Calculated properties

When vanadium replacing Ti in Ba3HfTi2O9 in P-3m1 (1-in-4 replacement) is calculated with r²SCAN+rVV10 (remark: doubtful: the cell's symmetry or starting geometry may have kept it from a lower structure), the substitutional energy is 2.5 eV.

When P_S (site 1 of 2) in Cu2CdSiS3Te in Cm (1-in-12 replacement) is calculated with r2SCAN, the substitutional energy is 1.3 eV.

We ran PBEsol on Ge substituting for C (next to 6 Ti) in HfTiGaC in P-3m1 (1 in 8) and found that its substitutional energy is 2.8 eV.

We ran r2SCAN on Ag_Rh (site 2 of 3) in Sr2MgRh4As3 in C222 (1-in-12 replacement) and found that its substitutional energy is 1.4 eV.

We ran OFR2 on Cd_Au in Sr2AuGe3 in Fmmm (1-in-4 replacement) (remark: doubtful: it includes the strain energy of another functional's geometry) and found that its substitutional energy is 1.1 eV.

We ran PET-MAD-S 1.6 (machine-learned potential) on Pt_Pd (site 2 of 3) in Zr3Pd4 in R-3 (1-in-16 replacement) and found that its substitutional energy is -0.7 eV.

When Hg_In in CuAu-ordered copper indium sulfide in P-4m2 (1-in-8 replacement) is calculated with r²SCAN+rVV10, the substitutional energy is 1.5 eV.

When Sn_Ga in YPt6Ga in P4/mmm (1-in-4 replacement) is calculated with PET-OMAD-S (machine-learned potential), the substitutional energy is 0.2 eV.

We ran PBEsol on Hf_Ti in TiTa6W in Pm-3 (1-in-4 replacement) and found that its substitutional energy is 0.4 eV.

We ran r²SCAN+rVV10 on Te_Se in Cu2InSeS2 in Cc (1-in-6 replacement) (remark: doubtful: it includes the strain energy of another functional's geometry) and found that its substitutional energy is 0.5 eV.

We ran MACE-MPA-0 (machine-learned potential) on Sb_Se in ordered Mg0.75Cd0.25Se in P-43m (1-in-16 replacement) and found that its substitutional energy is 2.5 eV.

We ran PBEsol on Ga substituting for Zn in Mg3Sc2Au2Zn in P-4m2 (1 in 4) and found that its substitutional energy is -0.4 eV.

When S_Se in Sc5CSe4 in I4/m (1-in-12 replacement) is calculated with r2SCAN, the substitutional energy is -0.6 eV.

When B_Be in BeCN2 in I-42d (1-in-12 replacement) is calculated with r²SCAN+rVV10, the substitutional energy is 3.9 eV.

When Zn_Al (site 2 of 2) in defect chalcopyrite HgAl2S4 (1-in-16 replacement) is calculated with r²SCAN+D3(BJ)-ATM, the substitutional energy is 2.9 eV.

We ran LDA on Ge substituting for Sn in MgPbSnS3 in P3m1 (1 in 4) and found that its substitutional energy is 0.4 eV.